First-principles data

Calculations on a neutral N vacancy in wurtzite-derived Mg2SbN3 in Cmc21 with r²SCAN yield a net magnetic moment of the vacancy supercell relative to the pristine supercell of 0.00 μB. Calculations on a neutral Sr vacancy in Ba8SrAg6 in R-3 with r²SCAN yield a net magnetic moment of the vacancy supercell relative to the pristine supercell of -0.78 μB. With r²SCAN, we obtain for the neutral N vacancy in Ti₂ScN₂ in No. 12 a net magnetic moment of the vacancy supercell relative to the pristine supercell of 0.00 μB. Calculations on the neutral O vacancy in polar orthorhombic zirconia with r²SCAN yield a net magnetic moment of the vacancy supercell relative to the pristine supercell of 0.00 μB.